indium(II) telluride (R3m); PBE+D3(BJ); VRH shear modulus G: 13.55 GPa; Young's modulus (Voigt–Reuss–Hill average): 34.14 GPa; C11: 51.66 GPa; C12: 16.45 GPa; C13: 12.66 GPa
ordered InSe₀.₅S₀.₅, free-standing 2D crystal, ε_biax = +1.2% in plane; PET-MAD-S 1.6 (machine-learned potential); strain energy per atom: 2.289 meV per atom; mean in-plane stress (σxx + σyy)/2 (negative in compression): 0.877 N/m
cubic perovskite barium titanium oxide, +2% axial strain in the [001] direction; DFT-PBE; electron band mass: 0.62 mₑ; vs experiment: unstrained BaTiO3 (phase not stated): electron mass 10 m_e (smallest effective mass, slightly oxygen-deficient)
Li2AsCl (P-6m2), at 8 GPa; DFT (LDA); theoretical VBM–CBM gap: 0.00 eV